Computed values

r2SCAN+rVV10 predicts that the α-W(110)/Ca3SiO(001) interface (remark: this method failed a lab check: work of separation) has a work of separation of 1.39 J/m². r2SCAN+rVV10 gives Fm-3m Pt(111) on Pnma Cr3C(001) a work of separation of 5.75 J/m², a shortest distance across of 2.36 Å and a contact potential of 1.39 eV. r2SCAN+rVV10 predicts that the TaN(10-10) [P-62m]/Ta3N5(001) interface (remark: this method failed a lab check: work of separation) has a work of separation of 3.79 J/m². r2SCAN meta-GGA predicts that the (20-21) face of N2Sc3Zn (P63/mmc) (remark: perhaps lowered by a distortion) has a surface energy of 1.3 J/m2. HSE06 + SOC gives the Al0.625Ga0.375As0.8125Sb0.1875/Ge heterojunction, pseudomorphic on Ge(110) a hole barrier from the first layer into the second of -0.673 eV, a computed first layer's gap of 1.49 eV and a computed second layer's gap of 0.716 eV. r2SCAN+rVV10 gives the AlInAs2(100) [zincblende (110)]/PbF2(110) interface a work of separation of 1.39 J/m², a shortest distance across of 1.73 Å and an interface dipole of 1.63 eV. HSE06 + SOC gives the GaP0.0625As0.9375/GaP0.125As0.875 heterojunction, pseudomorphic on AlP0.75Sb0.25(001) an electron barrier from the first layer into the second of 0.0325 eV, a hole barrier from the first layer into the second of 0.0139 eV, a computed first layer's gap of 1.38 eV and a computed second layer's gap of 1.43 eV. HSE06 with r2SCAN's spin-orbit shift gives monolayer GaS stacked on monolayer SnSb2Te4 a computed lower sheet's gap of 0.585 eV and a computed upper sheet's gap of 3.30 eV. r2SCAN+rVV10 gives Cmcm SrSn(111) on Cc Cu2SnS3(010) a shortest distance across of 2.79 Å and an interface dipole of -1.54 eV. r2SCAN+rVV10 with HSE06 band edges gives I41/amd TiO2(101) on P-1 CaGe2O5(10-1) a valence offset (film less substrate) of -0.657 eV and a conduction offset (film less substrate) of -1.73 eV. r2SCAN+rVV10 predicts that the LaPt2(110)/GaSb(110) interface (remark: this method failed a lab check: work of separation) has a work of separation of 1.84 J/m². r2SCAN+rVV10 gives the β-MoTe2(001)/Co2FeSi(110) interface a work of separation of 1.07 J/m², a shortest distance across of 2.51 Å and a contact potential of -0.341 eV. r2SCAN meta-GGA predicts that CoSi2 on Ga2AsSb(001) has an interface energy of 1.74 J/m². r2SCAN meta-GGA gives the interface between Nb0.8Sc0.2O2.3 and GaN (remark: a learned potential made the glass) an insulator density of 3.40 g/cm³ and an insulator's optical permittivity of 3.50. r2SCAN+rVV10 with HSE06 band edges gives Immm Nb3B4(001) on Pm-3m CsPbCl3(110), fit 2 (remark: this method failed a lab check: a barrier's change between two metals on one substrate) a hole barrier of 0.359 eV. r2SCAN+rVV10 predicts that the Xe(111)/BaSiN2(010) interface has a work of separation of 0.219 J/m², a shortest distance across of 3.79 Å and an interface dipole of 0.0422 eV. r2SCAN+rVV10 predicts that the RbBr(100)/SnO2(100) interface has a work of separation of 0.448 J/m², a shortest distance across of 2.69 Å and an interface dipole of -2.48 eV. r2SCAN+rVV10 gives P42/mnm V8N(100) on P4/mmm TiAl(110) a work of separation of 4.26 J/m², a shortest distance across of 2.51 Å and a contact potential of 0.766 eV. HSE06 + SOC predicts that the AlN/Ga0.1875Al0.8125N heterojunction, pseudomorphic on AlN(0001) has an electron barrier from the first layer into the second of -0.369 eV, a computed first layer's gap of 5.64 eV and a computed second layer's gap of 5.18 eV. r2SCAN+rVV10 predicts that the Cu2CdSiS4(110)/SnO2(100) interface has a work of separation of 0.438 J/m², a shortest distance across of 2.12 Å and an interface dipole of -1.02 eV. r2SCAN+rVV10 predicts that the cubic NbN(100)/PtO2(110) interface (remark: this method failed a lab check: work of separation) has a work of separation of 3.59 J/m². r2SCAN+rVV10 with HSE06 band edges gives a Mg(0001) contact on NaYS2(10-14) (remark: this method failed a lab check: a barrier's change between two metals on one substrate) an electron barrier of 0.536 eV and a hole barrier of 2.65 eV. r2SCAN+rVV10 gives the PbF2(111)/BaMoO4(101) interface a work of separation of 0.524 J/m², a shortest distance across of 2.57 Å and an interface dipole of 1.06 eV. r2SCAN+rVV10 with HSE06 band edges predicts that a TiGa3(112) contact on WO3(001), lattice match 2 (remark: this method failed a lab check: a barrier's change between two metals on one substrate) has an electron barrier of -0.537 eV and a hole barrier of 2.20 eV.